DFT results

compound & symmetry & case & theory & remark & result \\
\hline
Zr$_{3}$InN$_{4}$ & Pm$\bar{3}$m & - & SevenNet-l3i5 (machine-learned potential) & - & modulus of rigidity (Hill average) 96.68 GPa; polycrystalline Young's modulus (Hill) 255.7 GPa; single-crystal elastic constant C11 422.6 GPa; single-crystal elastic constant C12 149.1 GPa; single-crystal elastic constant C44 76.42 GPa; VRH Poisson's ratio 0.323 \\
Pt3Au & Pm-3m & - & LDA & - & average volume per atom 15.1 Å³/atom \\
HfVSe$_{4}$ & Pc & - & HSE06 & - & largest atomic spin magnetic moment 1.781 μ_B \\
CdZnCl$_{4}$ & - & 2D form, biaxial strain ε$_{∥}$ = +0.5% & PBE & - & min. optical phonon freq. at Γ (imag. as negative) 54.16 cm^-1 \\
Ge$_{2}$BiSb$_{3}$Se$_{8}$ & Pm & - & PBEsol & - & mean first-shell distance at the Se site 3.043 Å \\
ZrTiSi$_{2}$ & Pmn2$_{1}$ & - & vdW-DF-C09 & - & formation enthalpy -0.91 eV atom⁻¹ \\
BiAlO3 & R3m & at 2.5 GPa & r2SCAN & - & theoretical energy band gap 3.00 eV \\
CoAuSi$_{4}$ & R$\bar{3}$m & +1.6% (10$\bar{1}$0) biaxial strain & PBEsol & - & theoretical energy band gap 0.00 eV \\
PbSiSb2 & R3m & - & rev-vdW-DF2 & - & formation enthalpy 0.27 eV atom⁻¹ \\
InGaSe2 & P-6m2 & - & HSE03 & - & theoretical energy band gap 1.11 eV \\
zinc-blende chromium monoantimonide & F$\bar{4}$3m & - & PET-OMat-S (machine-learned potential) & - & ΔE relative to P63/mmc 498.0 meV per atom \\
GeSiO$_{4}$ & P2$_{1}$ & -3% [100] uniaxial strain & PBEsol & doubtful & hole effective mass m$_{h}$* harmonically averaged over directions 2.748 m₀ \\
Se (elemental selenium) & Pm$\bar{3}$m & - & r2SCAN+D3(BJ) & doubtful: it includes the strain energy of another functional's geometry & ΔE relative to P3121 188.4 meV per atom \\
Li$_{4}$YTaO$_{6}$ & C2 & +1.6% [100] uniaxial strain & SevenNet-0 (machine-learned potential) & - & average volume per atom 10.6 Å³/atom \\
Pd2AgCu & Fm-3m & - & PBEsol & - & lattice parameter a 6.130 Å; crystal density 11.08 g/cm3; mean nearest-neighbour distance 2.654 Å \\
Ta$_{2}$TiVC$_{4}$ & C2/m & - & PBEsol & - & mean density of states in a window of roughly ±0.2 eV centred on E$_{F}$ 0.413 states/eV per atom \\